Computed values

Crystal	Symmetry	Case	Functional	Average nearest-neighbor outward relaxation at the defect site [Å]	Largest displacement of a host atom [Å]
LiCoPO₄ (lithium cobalt phosphate)	C2/c, #15	neutral Co antisite on the Li site, 42-atom simulation cell	r2SCAN meta-GGA	0.026	0.072
Hf6GaBi2	P-62m	neutral Hf vacancy (11-fold site), 27-atom cell	r2SCAN meta-GGA	-0.039	0.123